LDA predicts that CsRb$_2$ScF$_6$ (space group Fm$\bar{3}$m, cubic) (remark: doubtful: the cell and its end members may not have kept one structure) has a ΔE$_{mix}$ vs. Fm$\bar{3}$m Cs$_3$ScF$_6$ and Fm$\bar{3}$m Rb$_3$ScF$_6$ of 60.09 meV/atom.